With HSE06 hybrid DFT, we obtain for the point defect Sc_Ga in ZB gallium(III) arsenide (charge state q = 0) (remark: from a small supercell, whose images affect the defect strongly) a d_Sc–As (4 nearest As) of 2.59 angstrom and a spring constant along the Sc–As axis for each of the 4 nearest As atoms of 7.0 eV/Å².